Calculated properties

Ca2PbF6 (P-3m1), (10-10) surface, 3.5 Å film by RPBE -> E_vac − E_CBM 3.09 eV
AlSe (C2/m), sheet, 1 layer by r²SCAN+D3(BJ) -> E_vac − E_CBM 3.37 eV
InBP2(11-20) surface (R3m, No. 160), 7.3 Å thick film by GGA-PBEsol -> E_vac − E_CBM 4.48 eV
YScN2(1 1 0) surface (P4/mmm, No. 123), 7.1 Å thick film by GGA-PBE -> E_vac − E_CBM 2.98 eV
chromium silicon tritelluride (CrSiTe3) (R-3, No. 148), two-dimensional (2D) nanosheet, 2L by PBE+D3(BJ) -> E_vac − E_CBM 4.49 eV
diamond cubic elemental silicon(0 0 1) surface, 6.8 Å thick hydrogen-passivated film by GGA-PBE -> E_vac − E_CBM 3.61 eV
LiC(1 0 0) surface (Immm, No. 71), 7.3 Å thick film by optB88-vdW -> E_vac − E_CBM 2.59 eV
ordered InSe0.5S0.5 (R3m, No. 160), two-dimensional (2D) nanosheet, 3L by HSE06@PBE (remark: doubtful) -> E_vac − E_CBM 4.86 eV
Hf2SSe3 (C2/m), sheet, 3 layers by r²SCAN -> E_vac − E_CBM 5.12 eV
ordered In0.5Ga0.5As(11-20) surface (P3m1, No. 156), 4.2 Å thick film by r²SCAN+D4 -> E_vac − E_CBM 3.64 eV
ordered Hg0.5Zn0.5Se(11-20) surface (P3m1, No. 156), 8.3 Å thick film by GGA-PBE -> E_vac − E_CBM 4.15 eV
chalcopyrite CGSe(1 1 0) surface, 4.0 Å thick film by rev-vdW-DF2 -> E_vac − E_CBM 3.82 eV [lab value: CuGaSe2 (I-42d): electron affinity = 4 eV]
w-boron nitride(10-10) surface (P63mc, No. 186), 4.4 Å thick film by r²SCAN -> E_vac − E_CBM 0.85 eV [lab value: BN (cubic, F-43m): electron affinity = -0.3 eV]
15R-zinc monosulfide(11-20) surface, 5.7 Å thick film by r²SCAN -> E_vac − E_CBM 3.24 eV [lab value: ZnS (cubic, F-43m): electron affinity = 3.9 eV (298 K)]
theta-aluminum(III) oxide(1 0 0) surface, 22.9 Å thick film by HSE06@PBE -> E_vac − E_CBM 1.99 eV [lab value: Al2O3 (phase not stated): electron affinity = 1.35 eV]
orthorhombic Ca3NAs(0 0 1) surface, 13.3 Å thick film by GGA-PBE -> E_vac − E_CBM 0.33 eV
Zr4S4TeSe3, two-dimensional (2D) nanosheet by GGA-PBEsol -> E_vac − E_CBM 5.14 eV
scheelite hafnium germanate(0 0 1) surface, 10.5 Å thick film by HSE06@PBE -> E_vac − E_CBM 3.26 eV
α-potassium acid fluoride(1 0 0) surface, 13.7 Å thick film by GGA-PBE -> E_vac − E_CBM 0.79 eV
Pb6S3SeTe2 (P2/m), (110) surface, 7.6 Å film by PBE0@PBE -> E_vac − E_CBM 3.75 eV
ordered GaP0.6As0.4(11-20) surface (R3m, No. 160), 7.8 Å thick film by LDA -> E_vac − E_CBM 4.26 eV
ScBiSb2Te6, two-dimensional (2D) nanosheet by r²SCAN+rVV10 (remark: doubtful) -> E_vac − E_CBM 4.61 eV
lutetium(III) fluoride (LuF3) (P-3m1, No. 164), (11-20) surface plane, 7.7 Å thick film by GGA-PBE -> E_vac − E_CBM 1.91 eV
RbLuSe2(11-20) surface (R-3m, No. 166), 6.2 Å thick film by PBE+D3(BJ) -> E_vac − E_CBM 2.43 eV